a free-standing (010) film of 6 cation layers cut from polar orthorhombic (Pca21) ZrO2, polar axis c, with 2 NH3 taken up on each face per 27 Å² cell | r2SCAN on r2SCAN+rVV10 geometries (remark: not checked against measurements) | surface energy σ (mean of both faces, relative to the crystal and free NH3 at 0 K): 0.73 J m-2 | E − E_ref (ref.: bulk monoclinic P21/c with isolated NH₃ at 0 K): 252.9 meV per cation | bulk energy of the parent phase with respect to monoclinic P21/c bulk: 50.0 meV per cation | adsorption energy per NH₃ relative to the bare film (negative if favorable): -0.950 eV
unsupported 6-cation-layer HfO₂ (010) slab cleaved from the antipolar Pbca phase, clean surfaces, biaxial strain ε = -1.5%, indices of the 10.0 × 5.2 × 5.0 Å bulk cell | PBEsol in Quantum ESPRESSO on r2SCAN+rVV10 geometries (remark: not checked against measurements) | surface energy σ (mean of both faces, relative to the equally strained crystal): 1.88 J m-2
isolated slab with 8 metal-atom layers built from bulk P42/nmc Hf₀.₅Zr₀.₅O₂ in the (112) orientation, 3 HF adsorbed on each side of the slab per 37 Å² cell, Hf and Zr on alternating planes, indexed to a 3.6 × 3.6 × 5.2 Å bulk cell | PBEsol on r2SCAN+rVV10 geometries (remark: not checked against measurements; it may have no barrier to the lower form; only metastable) | surface energy σ (mean of both faces, relative to the crystal and free HF at 0 K): -0.93 J m-2 | E − E_ref (ref.: bulk monoclinic P21/c with isolated HF at 0 K): -159.5 meV per cation